Rh(CH2CHCH2)(CO)2(a) → Rh(CH2CHCH)(CO)2(a) + H(a) on the Rh(111) facet by harmonic transition-state theory on rev-vdW-DF2 (remark: this method missed its lab check on barriers) -> log10 k_fwd (s⁻¹) at 200 °C 6.8, log10 k_fwd (s⁻¹) at 300 °C 7.7, log10 k_fwd (s⁻¹) at 400 °C 8.4, log10 of the reverse rate constant in s⁻¹ at 300 °C, per site at unit coverages 5.5, log10 of the reactive sticking coefficient at 300 °C 0.0
dissociation of adsorbed cyclo[C(CH2CH3)(SiCl3)CHCHCHCH] into adsorbed EtCp and SiCl3 on the Ni/Si-terminated (111) surface of NiSi by harmonic transition-state theory on rev-vdW-DF2 (remark: this method missed its lab check on barriers; a lower path, on which other bonds change too, may exist) -> log10 k_fwd (s⁻¹) at 200 °C -3.8, log10 k_fwd (s⁻¹) at 300 °C -0.3, log10 k_fwd (s⁻¹) at 400 °C 2.1, log10 of the reverse rate constant in s⁻¹ at 300 °C, per site at unit coverages -12.1, log10 of the reactive sticking coefficient at 300 °C -5.1
NH3(a) → NH2(a) + H(a) on the Co(0001) facet by harmonic transition-state theory on RPBE//rev-vdW-DF2 -> log10 k_fwd (s⁻¹) at 200 °C 0.1, log10 k_fwd (s⁻¹) at 300 °C 2.3, log10 k_fwd (s⁻¹) at 400 °C 3.8, log10 of the reverse rate constant in s⁻¹ at 300 °C, per site at unit coverages 3.0, log10 of the reactive sticking coefficient at 300 °C -10.3
reaction Ru(dmbd)(CO)3* → Ru(dmbd)(CO)2* + CO* on Ru(10-11), dmbd: 2,3-dimethylbutadiene by harmonic transition-state theory on r²SCAN+rVV10//rev-vdW-DF2 (remark: the same calculation in rev-vdW-DF2 missed its lab check on barriers; it probably has a faster way to split) -> log10 k_fwd (s⁻¹) at 200 °C 12.5, log10 k_fwd (s⁻¹) at 300 °C 12.5, log10 k_fwd (s⁻¹) at 400 °C 12.6, log10 of the reverse rate constant in s⁻¹ at 300 °C, per site at unit coverages 7.0, log10 of the reactive sticking coefficient at 300 °C 0.0
reaction TiHBr3* + H* → TiBr3* + H2* on Al-terminated γ-TiAl(110) by harmonic transition-state theory on RPBE//rev-vdW-DF2 (remark: the saddle is only one stage's, and another may be higher; a lower path, on which other bonds change too, may exist; DFT didn't follow the whole path) -> common logarithm of the rate constant of the forward reaction in s⁻¹ per site, at 200 °C and unit coverages -0.9, common logarithm of the rate constant of the forward reaction in s⁻¹ per site, at 300 °C and unit coverages 1.6, common logarithm of the rate constant of the forward reaction in s⁻¹ per site, at 400 °C and unit coverages 3.4
Si2H6* → 2 SiH3* on Si-terminated NiSi2(111) by harmonic transition-state theory on rev-vdW-DF2 (remark: this method missed its lab check on barriers; a lower path, on which other bonds change too, may exist) -> log10 k_fwd (s⁻¹) at 200 °C 3.4, log10 k_fwd (s⁻¹) at 300 °C 4.8, log10 k_fwd (s⁻¹) at 400 °C 5.9, log10 of the reverse rate constant in s⁻¹ at 300 °C, per site at unit coverages -4.1, log10 of the reactive sticking coefficient at 300 °C -7.5
reaction SiCl2N(CH3)2(a) → SiClN(CH3)2(a) + Cl(a) on PtSi(011), Si termination, b < a < c axis convention by harmonic transition-state theory on optB88-vdW//rev-vdW-DF2 (remark: the same calculation in rev-vdW-DF2 missed its lab check on barriers) -> log10 k_fwd (s⁻¹) at 200 °C 7.4, log10 k_fwd (s⁻¹) at 300 °C 8.4, log10 k_fwd (s⁻¹) at 400 °C 9.1, log10 of the reverse rate constant in s⁻¹ at 300 °C, per site at unit coverages 5.2
SiH_ads → H_ads + Si_ads step on the Si-terminated Mo5Si3(110) surface by harmonic transition-state theory on r²SCAN+rVV10//rev-vdW-DF2 (remark: the same calculation in rev-vdW-DF2 missed its lab check on barriers) -> log10 k_fwd (s⁻¹) at 200 °C 9.2, log10 k_fwd (s⁻¹) at 300 °C 9.9, log10 k_fwd (s⁻¹) at 400 °C 10.4, log10 of the reverse rate constant in s⁻¹ at 300 °C, per site at unit coverages 9.9
the reaction C2* → 2 C* on Mo(110) by harmonic transition-state theory on RPBE//rev-vdW-DF2 -> log10 k_fwd (s⁻¹) at 200 °C -4.7, log10 k_fwd (s⁻¹) at 300 °C -1.5, log10 k_fwd (s⁻¹) at 400 °C 0.7, log10 of the reverse rate constant in s⁻¹ at 300 °C, per site at unit coverages 1.0
the reaction SiHI2* → SiHI* + I* on Si-terminated C49-TiSi2(021) (axes a < c < b) by harmonic transition-state theory on optB88-vdW//rev-vdW-DF2 (remark: the same calculation in rev-vdW-DF2 missed its lab check on barriers; the surface itself rearranges; the saddle has no imaginary mode on a rigid slab) -> log10 k_fwd (s⁻¹) at 200 °C 12.2, log10 k_fwd (s⁻¹) at 300 °C 12.2, log10 k_fwd (s⁻¹) at 400 °C 12.3
decomposition of surface-bound Si3H8 to SiH3SiH2SiH2* and H* on Ru/Si-terminated CsCl-type RuSi (110) by harmonic transition-state theory on optB88-vdW//rev-vdW-DF2 (remark: the same calculation in rev-vdW-DF2 missed its lab check on barriers; an adsorbate has partly split; the surface itself rearranges; it probably has a faster way to split) -> log10 k_fwd (s⁻¹) at 200 °C 5.8, log10 k_fwd (s⁻¹) at 300 °C 6.9, log10 k_fwd (s⁻¹) at 400 °C 7.7, log10 of the reverse rate constant in s⁻¹ at 300 °C, per site at unit coverages 7.5
surface reaction CH3C_ads → CH3_ads + C_ads at the Al/Ir-terminated (110) surface of IrAl by harmonic transition-state theory on rev-vdW-DF2 (remark: this method missed its lab check on barriers) -> log10 k_fwd (s⁻¹) at 200 °C -8.5, log10 k_fwd (s⁻¹) at 300 °C -4.8, log10 k_fwd (s⁻¹) at 400 °C -2.2, log10 of the reverse rate constant in s⁻¹ at 300 °C, per site at unit coverages 5.1
BHN(C(CH3)(NCH3))(CH3)* + H* formation from BH2N(C(CH3)(NCH3))(CH3)* on a (111)-oriented Ni surface by harmonic transition-state theory on rev-vdW-DF2 (remark: this method missed its lab check on barriers) -> log10 k_fwd (s⁻¹) at 200 °C 12.2, log10 k_fwd (s⁻¹) at 300 °C 12.5, log10 k_fwd (s⁻¹) at 400 °C 12.7, log10 of the reverse rate constant in s⁻¹ at 300 °C, per site at unit coverages 10.2, log10 of the reactive sticking coefficient at 300 °C 0.0
the reaction MoO2Cl2* → MoO2Cl* + Cl* on Si-terminated tetragonal MoSi2(112) precovered with 12.1 O per nm², 1.24 nm² cell by harmonic transition-state theory on RPBE//rev-vdW-DF2 (remark: the surface itself rearranges; an adsorbed state may be short-lived; it may split as it lands; the layer has a lower arrangement that the search missed; the saddle has no imaginary mode on a rigid slab; the layer rearranges into a higher form than its reference, and a lower one may exist; may include a further rebuilding of the surface; DFT didn't follow the whole path) -> log10 k_fwd (s⁻¹) at 200 °C -22.6, log10 k_fwd (s⁻¹) at 300 °C -16.7, log10 k_fwd (s⁻¹) at 400 °C -12.6
CH3NH2* → CH3* + NH2* on Al/Rh-terminated RhAl(110) by harmonic transition-state theory on RPBE//rev-vdW-DF2 -> log10 k_fwd (s⁻¹) at 200 °C -8.9, log10 k_fwd (s⁻¹) at 300 °C -5.1, log10 k_fwd (s⁻¹) at 400 °C -2.5, log10 of the reverse rate constant in s⁻¹ at 300 °C, per site at unit coverages -2.9, log10 of the reactive sticking coefficient at 300 °C -18.0
reaction Ti(CH3)2Cp2* → Ti(CH2)(CH3)Cp2* + H* on Si-terminated TiSi(210) (axes b < c < a) by harmonic transition-state theory on r²SCAN+rVV10//rev-vdW-DF2 (remark: the same calculation in rev-vdW-DF2 missed its lab check on barriers; the barrier may be too low, as DFT didn't follow the whole path) -> log10 k_fwd (s⁻¹) at 200 °C 2.4, log10 k_fwd (s⁻¹) at 300 °C 4.1, log10 k_fwd (s⁻¹) at 400 °C 5.4, log10 of the reverse rate constant in s⁻¹ at 300 °C, per site at unit coverages 1.3, log10 of the reactive sticking coefficient at 300 °C -4.1